First-principles data

orthorhombic TaNi₂TeSe (No. 62), crystal structure from r2SCAN, cell edges b, a, c in order of increasing length by r²SCAN + spin-orbit coupling + Boltzmann transport with a constant mean free path (remark: not checked against measurements; without dispersion, so weakly bound layers or chains may lie too far apart) -> transverse orbital magnetoresistance Δρ/ρ (averaged over three axes, with field times mean free path at 100 T nm) 3.0 %, transverse orbital magnetoresistance Δρ/ρ (averaged over three axes, with field times mean free path at 1000 T nm) 72 %, longitudinal orbital magnetoresistance Δρ/ρ (averaged over three axes, with field times mean free path at 100 T nm) 0.90 %, longitudinal orbital magnetoresistance Δρ/ρ (averaged over three axes, with field times mean free path at 1000 T nm) 13 %
tetragonal divanadium hydride (V₂H) (No. 141), r²SCAN geometry by PBEsol + Boltzmann transport with a constant mean free path (remark: not checked against measurements) -> transverse orbital magnetoresistance Δρ/ρ (averaged over three axes, with field times mean free path at 100 T nm) 1.8 %, transverse orbital magnetoresistance Δρ/ρ (averaged over three axes, with field times mean free path at 1000 T nm) 37 %, longitudinal orbital magnetoresistance Δρ/ρ (averaged over three axes, with field times mean free path at 100 T nm) 0.85 %, longitudinal orbital magnetoresistance Δρ/ρ (averaged over three axes, with field times mean free path at 1000 T nm) 13 %
Heusler LiNi₂Sn, r²SCAN geometry by r²SCAN + Boltzmann transport with a constant mean free path (remark: not checked against measurements; the lattice has imaginary phonons at 295 K in one or more functionals) -> transverse orbital magnetoresistance Δρ/ρ (averaged over three axes, with field times mean free path at 100 T nm) 0.95 %, transverse orbital magnetoresistance Δρ/ρ (averaged over three axes, with field times mean free path at 1000 T nm) 21 %, longitudinal orbital magnetoresistance Δρ/ρ (averaged over three axes, with field times mean free path at 100 T nm) 0.13 %, longitudinal orbital magnetoresistance Δρ/ρ (averaged over three axes, with field times mean free path at 1000 T nm) 3.8 %
orthorhombic magnesium osmium boride (MgOs₃B₄) (No. 63), structure optimized with r2SCAN, axes chosen so that b > c > a by LAK + Boltzmann transport with a constant mean free path (remark: not checked against measurements) -> transverse orbital magnetoresistance Δρ/ρ (averaged over three axes, with field times mean free path at 100 T nm) 0.77 %, transverse orbital magnetoresistance Δρ/ρ (averaged over three axes, with field times mean free path at 1000 T nm) 36 %, longitudinal orbital magnetoresistance Δρ/ρ (averaged over three axes, with field times mean free path at 100 T nm) 0.26 %, longitudinal orbital magnetoresistance Δρ/ρ (averaged over three axes, with field times mean free path at 1000 T nm) 8.3 %
C14 Laves phase YRe₂, r²SCAN geometry by r²SCAN + Boltzmann transport with a constant mean free path (remark: not checked against measurements) -> transverse orbital magnetoresistance Δρ/ρ (averaged over three axes, with field times mean free path at 100 T nm) 2.2 %, transverse orbital magnetoresistance Δρ/ρ (averaged over three axes, with field times mean free path at 1000 T nm) 51 %, longitudinal orbital magnetoresistance Δρ/ρ (averaged over three axes, with field times mean free path at 100 T nm) 0.89 %, longitudinal orbital magnetoresistance Δρ/ρ (averaged over three axes, with field times mean free path at 1000 T nm) 11 %
orthorhombic Zr-Rh compound Zr₃Rh₅ (No. 63), r²SCAN geometry, b < c < a setting by LAK + Boltzmann transport with a constant mean free path (remark: not checked against measurements) -> transverse orbital magnetoresistance Δρ/ρ (averaged over three axes, with field times mean free path at 100 T nm) 1.7 %, transverse orbital magnetoresistance Δρ/ρ (averaged over three axes, with field times mean free path at 1000 T nm) 34 %, longitudinal orbital magnetoresistance Δρ/ρ (averaged over three axes, with field times mean free path at 100 T nm) 0.70 %, longitudinal orbital magnetoresistance Δρ/ρ (averaged over three axes, with field times mean free path at 1000 T nm) 18 %
orthorhombic rhodium silicide (Rh₅Si₃) (No. 55), geometry optimized at the r²SCAN level, axis convention c < a < b by HSE06 + Boltzmann transport with a constant mean free path (remark: not checked against measurements) -> transverse orbital magnetoresistance Δρ/ρ (averaged over three axes, with field times mean free path at 100 T nm) 2.8 %, transverse orbital magnetoresistance Δρ/ρ (averaged over three axes, with field times mean free path at 1000 T nm) 59 %, longitudinal orbital magnetoresistance Δρ/ρ (averaged over three axes, with field times mean free path at 100 T nm) 1.2 %, longitudinal orbital magnetoresistance Δρ/ρ (averaged over three axes, with field times mean free path at 1000 T nm) 24 %
tetragonal tetrapalladium sulfide (Pd₄S) (No. 114), r²SCAN geometry by r²SCAN + Boltzmann transport with a constant mean free path (remark: not checked against measurements) -> transverse orbital magnetoresistance Δρ/ρ (averaged over three axes, with field times mean free path at 100 T nm) 1.3 %, transverse orbital magnetoresistance Δρ/ρ (averaged over three axes, with field times mean free path at 1000 T nm) 39 %, longitudinal orbital magnetoresistance Δρ/ρ (averaged over three axes, with field times mean free path at 100 T nm) 0.62 %, longitudinal orbital magnetoresistance Δρ/ρ (averaged over three axes, with field times mean free path at 1000 T nm) 13 %
tetragonal palladium thallium phosphide (Pd₅TlP) (No. 123), r²SCAN geometry by r²SCAN + Boltzmann transport with a constant mean free path (remark: not checked against measurements) -> transverse orbital magnetoresistance Δρ/ρ (averaged over three axes, with field times mean free path at 100 T nm) 1.1 %, transverse orbital magnetoresistance Δρ/ρ (averaged over three axes, with field times mean free path at 1000 T nm) 39 %, longitudinal orbital magnetoresistance Δρ/ρ (averaged over three axes, with field times mean free path at 100 T nm) 0.26 %, longitudinal orbital magnetoresistance Δρ/ρ (averaged over three axes, with field times mean free path at 1000 T nm) 9.6 %
orthorhombic La-Pd-Sn compound LaPdSn₂ (No. 63), structure optimized with r2SCAN, axes chosen so that b > c > a by r²SCAN + spin-orbit coupling + Boltzmann transport with a constant mean free path (remark: not checked against measurements) -> transverse orbital magnetoresistance Δρ/ρ (averaged over three axes, with field times mean free path at 100 T nm) 2.0 %, transverse orbital magnetoresistance Δρ/ρ (averaged over three axes, with field times mean free path at 1000 T nm) 57 %, longitudinal orbital magnetoresistance Δρ/ρ (averaged over three axes, with field times mean free path at 100 T nm) 0.88 %, longitudinal orbital magnetoresistance Δρ/ρ (averaged over three axes, with field times mean free path at 1000 T nm) 19 %
BaAg2As2 (I4/mmm), r2SCAN structure by LAK + Boltzmann transport with a constant mean free path (remark: not checked against measurements) -> transverse orbital magnetoresistance Δρ/ρ (averaged over three axes, with field times mean free path at 100 T nm) 2.1 %, transverse orbital magnetoresistance Δρ/ρ (averaged over three axes, with field times mean free path at 1000 T nm) 80 %, longitudinal orbital magnetoresistance Δρ/ρ (averaged over three axes, with field times mean free path at 100 T nm) 0.42 %, longitudinal orbital magnetoresistance Δρ/ρ (averaged over three axes, with field times mean free path at 1000 T nm) 7.3 %
tetragonal molybdenum boride (Mo₃B₂) (No. 127), r²SCAN geometry by HSE06 + Boltzmann transport with a constant mean free path (remark: not checked against measurements) -> transverse orbital magnetoresistance Δρ/ρ (averaged over three axes, with field times mean free path at 100 T nm) 1.7 %, transverse orbital magnetoresistance Δρ/ρ (averaged over three axes, with field times mean free path at 1000 T nm) 34 %, longitudinal orbital magnetoresistance Δρ/ρ (averaged over three axes, with field times mean free path at 100 T nm) 0.72 %, longitudinal orbital magnetoresistance Δρ/ρ (averaged over three axes, with field times mean free path at 1000 T nm) 12 %
orthorhombic nickel palladium telluride (NiPd₂Te₂) (No. 72), geometry optimized at the r²SCAN level, axis convention c < a < b by r²SCAN + spin-orbit coupling + Boltzmann transport with a constant mean free path (remark: not checked against measurements) -> transverse orbital magnetoresistance Δρ/ρ (averaged over three axes, with field times mean free path at 100 T nm) 3.8 %, transverse orbital magnetoresistance Δρ/ρ (averaged over three axes, with field times mean free path at 1000 T nm) 73 %, longitudinal orbital magnetoresistance Δρ/ρ (averaged over three axes, with field times mean free path at 100 T nm) 1.4 %, longitudinal orbital magnetoresistance Δρ/ρ (averaged over three axes, with field times mean free path at 1000 T nm) 26 %
tetragonal platinum thallium arsenide (Pt₅TlAs) (No. 123), r²SCAN geometry by r²SCAN + Boltzmann transport with a constant mean free path (remark: not checked against measurements) -> transverse orbital magnetoresistance Δρ/ρ (averaged over three axes, with field times mean free path at 100 T nm) 1.5 %, transverse orbital magnetoresistance Δρ/ρ (averaged over three axes, with field times mean free path at 1000 T nm) 46 %, longitudinal orbital magnetoresistance Δρ/ρ (averaged over three axes, with field times mean free path at 100 T nm) 0.37 %, longitudinal orbital magnetoresistance Δρ/ρ (averaged over three axes, with field times mean free path at 1000 T nm) 10 %
rock-salt lanthanum monoselenide, r²SCAN geometry by PBEsol + Boltzmann transport with a constant mean free path (remark: not checked against measurements; without dispersion, so weakly bound layers or chains may lie too far apart) -> transverse orbital magnetoresistance Δρ/ρ (averaged over three axes, with field times mean free path at 100 T nm) 0.18 %, transverse orbital magnetoresistance Δρ/ρ (averaged over three axes, with field times mean free path at 1000 T nm) 4.8 %, longitudinal orbital magnetoresistance Δρ/ρ (averaged over three axes, with field times mean free path at 100 T nm) 0.11 %, longitudinal orbital magnetoresistance Δρ/ρ (averaged over three axes, with field times mean free path at 1000 T nm) 1.5 %
cubic strontium platinum silicide (SrPtSi) (No. 198), r²SCAN geometry by HSE06 + Boltzmann transport with a constant mean free path (remark: not checked against measurements) -> transverse orbital magnetoresistance Δρ/ρ (averaged over three axes, with field times mean free path at 100 T nm) 1.1 %, transverse orbital magnetoresistance Δρ/ρ (averaged over three axes, with field times mean free path at 1000 T nm) 45 %, longitudinal orbital magnetoresistance Δρ/ρ (averaged over three axes, with field times mean free path at 100 T nm) 0.67 %, longitudinal orbital magnetoresistance Δρ/ρ (averaged over three axes, with field times mean free path at 1000 T nm) 12 %
Sr3Ir4Sn4 (I-43m), r2SCAN structure by HSE06 + Boltzmann transport with a constant mean free path (remark: not checked against measurements) -> transverse orbital magnetoresistance Δρ/ρ (averaged over three axes, with field times mean free path at 100 T nm) 1.9 %, transverse orbital magnetoresistance Δρ/ρ (averaged over three axes, with field times mean free path at 1000 T nm) 63 %, longitudinal orbital magnetoresistance Δρ/ρ (averaged over three axes, with field times mean free path at 100 T nm) 1.2 %, longitudinal orbital magnetoresistance Δρ/ρ (averaged over three axes, with field times mean free path at 1000 T nm) 25 %
hexagonal La-Au-Sn compound LaAuSn (No. 186), r²SCAN geometry by PBEsol + Boltzmann transport with a constant mean free path (remark: not checked against measurements; its Fermi surface is small, so slight doping could change this greatly) -> transverse orbital magnetoresistance Δρ/ρ (averaged over three axes, with field times mean free path at 100 T nm) 2.2 %, transverse orbital magnetoresistance Δρ/ρ (averaged over three axes, with field times mean free path at 1000 T nm) 88 %, longitudinal orbital magnetoresistance Δρ/ρ (averaged over three axes, with field times mean free path at 100 T nm) 0.48 %, longitudinal orbital magnetoresistance Δρ/ρ (averaged over three axes, with field times mean free path at 1000 T nm) 10 %
hexagonal La-Ir compound La₇Ir₃ (No. 186), r²SCAN geometry by LAK + Boltzmann transport with a constant mean free path (remark: not checked against measurements) -> transverse orbital magnetoresistance Δρ/ρ (averaged over three axes, with field times mean free path at 100 T nm) 6.9 %, transverse orbital magnetoresistance Δρ/ρ (averaged over three axes, with field times mean free path at 1000 T nm) 160 %, longitudinal orbital magnetoresistance Δρ/ρ (averaged over three axes, with field times mean free path at 100 T nm) 2.5 %, longitudinal orbital magnetoresistance Δρ/ρ (averaged over three axes, with field times mean free path at 1000 T nm) 33 %
orthorhombic Y-Ni-Sn compound Y₂Ni₂Sn (No. 71), r2SCAN-optimized geometry with lattice parameters a < b < c by r²SCAN + spin-orbit coupling + Boltzmann transport with a constant mean free path (remark: not checked against measurements) -> transverse orbital magnetoresistance Δρ/ρ (averaged over three axes, with field times mean free path at 100 T nm) 1.4 %, transverse orbital magnetoresistance Δρ/ρ (averaged over three axes, with field times mean free path at 1000 T nm) 46 %, longitudinal orbital magnetoresistance Δρ/ρ (averaged over three axes, with field times mean free path at 100 T nm) 0.51 %, longitudinal orbital magnetoresistance Δρ/ρ (averaged over three axes, with field times mean free path at 1000 T nm) 13 %
L12 YPd₃, r²SCAN geometry by LAK + Boltzmann transport with a constant mean free path (remark: not checked against measurements) -> transverse orbital magnetoresistance Δρ/ρ (averaged over three axes, with field times mean free path at 100 T nm) 0.20 %, transverse orbital magnetoresistance Δρ/ρ (averaged over three axes, with field times mean free path at 1000 T nm) 14 %, longitudinal orbital magnetoresistance Δρ/ρ (averaged over three axes, with field times mean free path at 100 T nm) 0.18 %, longitudinal orbital magnetoresistance Δρ/ρ (averaged over three axes, with field times mean free path at 1000 T nm) 10 %
hexagonal titanium arsenide (TiAs) (No. 194), r²SCAN geometry by LAK + Boltzmann transport with a constant mean free path (remark: not checked against measurements) -> transverse orbital magnetoresistance Δρ/ρ (averaged over three axes, with field times mean free path at 100 T nm) 2.7 %, transverse orbital magnetoresistance Δρ/ρ (averaged over three axes, with field times mean free path at 1000 T nm) 61 %, longitudinal orbital magnetoresistance Δρ/ρ (averaged over three axes, with field times mean free path at 100 T nm) 1.5 %, longitudinal orbital magnetoresistance Δρ/ρ (averaged over three axes, with field times mean free path at 1000 T nm) 21 %
Heusler ScNi₂Ga, r²SCAN geometry by PBEsol + Boltzmann transport with a constant mean free path (remark: not checked against measurements) -> transverse orbital magnetoresistance Δρ/ρ (averaged over three axes, with field times mean free path at 100 T nm) 0.84 %, transverse orbital magnetoresistance Δρ/ρ (averaged over three axes, with field times mean free path at 1000 T nm) 26 %, longitudinal orbital magnetoresistance Δρ/ρ (averaged over three axes, with field times mean free path at 100 T nm) 0.28 %, longitudinal orbital magnetoresistance Δρ/ρ (averaged over three axes, with field times mean free path at 1000 T nm) 7.3 %
orthorhombic Sr-Al-Sn compound Sr₃Al₂Sn₂ (No. 71), r2SCAN-optimized geometry with lattice parameters a < b < c by HSE06 + Boltzmann transport with a constant mean free path (remark: not checked against measurements) -> transverse orbital magnetoresistance Δρ/ρ (averaged over three axes, with field times mean free path at 100 T nm) 0.69 %, transverse orbital magnetoresistance Δρ/ρ (averaged over three axes, with field times mean free path at 1000 T nm) 35 %, longitudinal orbital magnetoresistance Δρ/ρ (averaged over three axes, with field times mean free path at 100 T nm) 0.29 %, longitudinal orbital magnetoresistance Δρ/ρ (averaged over three axes, with field times mean free path at 1000 T nm) 11 %